Simulation summary

[a mean-field microkinetic model on optB88-vdW//rev-vdW-DF2 (worse than guessing on published processes)] thermal Rh ALD on Rh(211) using Rh(EtCp)(chd) and NH3, doses: 10 Pa for 2 s then 100 Pa for 10 s, with 5 s purges, chd: 1,3-cyclohexadiene (remark: this model missed its lab check; every site acts as a step edge in the model; the precursor already loosens a ligand as it lands; the model has no sink for the precursor's carbon, so any that stays limits growth; no growth of Rh, with solid C favoured; that may be false, as this functional puts deposition too far uphill; not yet steady): net Rh deposition per ALD cycle at 300 °C = 0.00 atoms/nm²